Simulation summary

formula  system  theory  average DOS within approximately ±0.4 eV of the Fermi level [states/eV per atom]
S2 Ta1  substitutional chlorine impurity at the sulfur site (Cl_S) in a sheet, 1 in 24  r2SCAN  0.317